Task: estimate the r2SCAN result for ZnCrO4 (space group Cmcm, No. 63).
Answer: specific isochoric heat capacity cv at T = 298 K 0.601 kJ/(kg K)

Q: What does r2SCAN+rVV10 give for Y2CBr2 (space group R-3m, No. 166) (evaluated at temperature T = 600 K)?
A: The phonon frequency below which 50% of the heat is carried for a grain size of 100 nm is 74 1/cm and the phonon frequency below which 90% of the heat is carried for a grain size of 100 nm is 179 1/cm.